DFT results

transition-state theory on rev-vdW-DF2//r2SCAN+rVV10 run on α-cristobalite SiO₂(101) surface with 4.9 Si-H groups per nm², reaction Si-H* + Ru(PhEt)(Et-chd) → Si-Ru(PhEt)(Et-chd·H)* (Ru(PhEt)(Et-chd) = (1-ethyl-1,4-cyclohexadiene)(ethylbenzene)ruthenium), 1.63 nm² slab cell, gas phase at 10 Pa (remark: this method missed its lab check on sticking probabilities; a lower path may exist; with estimated vibrations) finished: log10 of the forward rate constant from the adsorbed state (s⁻¹) at 250 °C = -2.1